DFT results

| formula | symmetry | system | method | remark | result |
|---|---|---|---|---|---|
| 3R β-CuCNS | R3m | - | RPA@r²SCAN | - | formation energy 0.13 eV per atom |
| Ga<sub>4</sub>InSb<sub>5</sub> | I-4m2 | - | SevenNet-l3i5 (machine-learned potential) | - | shear modulus (Hill average) 15.99 GPa; Young's modulus (Hill average) 39.80 GPa; elastic constant C11 50.32 GPa; elastic constant C12 10.11 GPa; elastic constant C13 17.72 GPa; elastic constant C33 41.69 GPa |
| SnAlAg | F-43m | at the lattice parameters of PtAlSn | r²SCAN | - | resistivity at 300 K 15.3 μΩ cm |
| Sr6Al4AsP7 | P1 | - | PBEsol | - | longitudinal speed of sound in a polycrystal 5.262 km/s; transverse speed of sound in a polycrystal 3.009 km/s; elastic Debye temperature 342.8 K |
| TlAgSSe | I2<sub>1</sub>2<sub>1</sub>2<sub>1</sub> | - | WC | doubtful: it includes the strain energy of another functional's geometry | formation energy -0.15 eV per atom |
| IrRh<sub>5</sub> | P4/mmm | - | PBEsol | - | resistivity at 300 K 5.2 μΩ cm |
| Sn2CN4 | Aea2 | - | DD-RSH-CAM | - | calculated band gap 3.90 eV |
| Ga<sub>2</sub>CdO<sub>4</sub> | Imma | - | PBEsol | - | volume 11.4 Å³ per atom |